Relaxed structures from a DFT study of Si on Ga's site next to Zn on Ga's site in Ga2O3 (C2/m); on the Ga site with 4 O at a mean 1.84 Å and the Ga site with 4 O at a mean 1.84 Å

They can include metastable forms, forms that only their symmetry keeps from distorting, and reference structures, such as a clean host or a free molecule. Many lattices were held, and may come from another functional. Learned potentials proposed many of the starting structures, and made any amorphous part.

A supercell with the defect (66 Ga, 102 O, 1 Si and 1 Zn atoms, charge +1, net moment 1 μB), relaxed in HSE06:
170
Lattice="-3.3507 -4.5598 -11.2842 -1.3888 -12.1593 5.641 -10.8679 6.0797 -5.6454" pbc="T T T"
Ga -13.515 -1.517 -15.252
Ga -13.519 1.52 -15.263
O -13.056 -4.554 -13.486
O -13.054 -1.525 -13.474
O -13.051 1.524 -13.491
Ga -10.172 -0.011 -12.954
Ga -10.183 -3.045 -12.934
O -9.188 -4.558 -12.654
O -9.188 -1.528 -12.656
Ga -13.397 -6.09 -12.349
Ga -13.403 -3.045 -12.314
Ga -13.391 0.006 -12.33
O -11.517 -6.086 -11.689
O -5.392 -4.568 -11.63
O -11.506 -3.043 -11.588
O -11.509 -0.003 -11.648
O -13.58 -7.609 -10.943
O -7.451 -6.083 -10.909
O -13.558 -4.535 -10.911
O -7.435 -3.036 -10.927
O -13.551 -1.537 -10.892
Ga -11.693 -7.587 -10.253
Ga -11.675 -10.641 -10.249
Ga -5.558 -6.075 -10.227
Ga -11.674 -4.586 -10.237
Ga -5.55 -3.04 -10.234
Ga -11.673 -1.514 -10.232
Ga -11.679 1.519 -10.239
O -9.785 -7.607 -9.874
O -3.639 -6.081 -9.904
O -9.771 -4.546 -9.91
O -9.774 -1.529 -9.907
O -9.764 1.513 -9.928
Ga -8.784 -9.123 -9.627
Ga -8.804 -6.078 -9.628
Ga -8.766 -3.039 -9.627
Ga -8.782 -0.009 -9.636
O -12.026 -6.082 -9.151
O -12.026 -12.156 -9.086
O -12.003 -9.11 -9.076
O -5.905 -7.592 -9.065
O -5.906 -4.561 -9.069
O -5.89 -1.515 -9.085
O -12.013 -0.005 -9.08
O -11.978 3.045 -9.083
O -11.974 -3.029 -8.911
O -8.32 -12.157 -7.861
O -8.293 -3.024 -7.856
O -8.366 -9.097 -7.839
O -8.428 -6.069 -7.829
O -8.379 -0.022 -7.847
Ga -5.43 -10.637 -7.298
Ga -11.626 -9.163 -7.303
Ga -5.405 -7.595 -7.304
Zn -11.671 -5.964 -7.313
Ga -5.439 -4.561 -7.299
Si -11.54 -3.019 -7.318
Ga -5.429 -1.515 -7.311
Ga -11.589 -0.024 -7.308
Ga -11.565 3.022 -7.297
O -10.664 -1.635 -7.063
O -4.442 -12.16 -7.035
O -10.584 -10.642 -7.017
O -4.44 -9.121 -7.007
O -4.433 -6.073 -7.008
O -10.615 -4.325 -7.031
O -4.457 -3.042 -7.015
O -10.593 1.485 -7.009
O -10.571 4.541 -7.026
O -10.606 -7.619 -6.835
Ga -8.658 -13.681 -6.7
Ga -8.665 -10.642 -6.696
Ga -8.587 -7.59 -6.658
Ga -8.682 -4.524 -6.692
Ga -2.56 -3.04 -6.689
Ga -8.641 -1.531 -6.684
Ga -8.679 1.512 -6.691
O -12.784 -3.012 -6.215
O -6.769 -13.676 -6.027
O -6.776 -10.636 -6.011
O -12.93 -9.126 -6.007
O -6.749 -7.585 -6.008
O -6.784 -4.558 -6.01
O -6.766 -1.512 -6.01
O -6.789 1.516 -6.014
O -12.983 -6.077 -5.922
O -8.83 -12.16 -5.288
O -8.803 -9.119 -5.278
O -8.825 -6.057 -5.293
O -2.699 -4.567 -5.27
O -8.829 -3.023 -5.286
O -2.737 -1.543 -5.27
O -8.846 -0.02 -5.295
O -8.835 3.031 -5.281
Ga -6.936 -12.162 -4.606
Ga -6.93 -9.128 -4.58
Ga -13.117 -7.595 -4.613
Ga -6.932 -6.062 -4.59
Ga -6.938 -3.038 -4.595
Ga -6.937 0.006 -4.6
Ga -6.946 3.038 -4.594
O -11.109 -7.612 -4.484
O -5.029 -15.202 -4.27
O -5.026 -12.161 -4.285
O -5.029 -9.122 -4.271
O -5.029 -6.071 -4.273
O -11.159 -4.57 -4.306
O -5.037 -3.045 -4.26
O -11.15 -1.506 -4.305
O -5.026 0.016 -4.271
O -11.158 1.527 -4.26
Ga -4.038 -13.681 -3.984
Ga -4.042 -10.646 -3.984
Ga -10.151 -9.142 -3.999
Ga -4.054 -7.595 -3.984
Ga -10.161 -6.074 -4.004
Ga -4.037 -4.556 -3.974
Ga -10.187 -3.04 -3.999
Ga -4.065 -1.517 -3.97
Ga -10.164 0.011 -3.973
O -7.288 -10.647 -3.434
O -7.284 -7.592 -3.445
O -7.292 -4.554 -3.434
O -7.274 -1.514 -3.449
O -7.294 1.518 -3.429
O -3.591 -13.683 -2.206
O -3.597 -10.646 -2.211
O -9.746 -9.122 -2.222
O -3.601 -7.584 -2.214
O -9.747 -6.101 -2.229
O -3.573 -4.555 -2.201
O -9.727 -3.051 -2.229
O -3.593 -1.52 -2.199
O -3.57 1.521 -2.213
Ga -6.821 -10.638 -1.66
Ga -6.826 -7.597 -1.669
Ga -6.828 -4.557 -1.661
Ga -6.817 -1.521 -1.678
O -5.833 -12.155 -1.365
O -5.839 -9.115 -1.379
O -5.839 -6.077 -1.371
O -11.973 -4.564 -1.386
O -5.839 -3.042 -1.358
Ga -3.915 -9.117 -1.079
Ga -3.93 -6.074 -1.052
Ga -10.064 -4.564 -1.059
Ga -3.923 -12.161 -1.049
Ga -10.056 -7.607 -1.042
Ga -3.928 -3.036 -1.04
Ga -3.926 0.004 -1.048
O -8.172 -7.602 -0.376
O -2.035 -6.082 -0.356
O -8.173 -4.568 -0.369
O -2.037 -3.04 -0.355
O -4.071 -10.574 0.365
O -4.052 -7.625 0.354
O -10.22 -6.08 0.358
O -4.089 -4.564 0.368
Ga -2.187 -7.564 1.048
Ga -2.208 -10.702 1.071
Ga -2.201 -4.544 1.056
O -6.424 -9.114 1.365
O -6.409 -6.088 1.362
Ga -5.416 -7.606 1.644
Ga -5.425 -10.625 1.654
O -2.482 -9.123 2.147
O -2.534 -12.193 2.247
O -2.547 -6.066 2.213
Ga -2.083 -12.174 4.016
Ga -2.081 -9.121 3.955
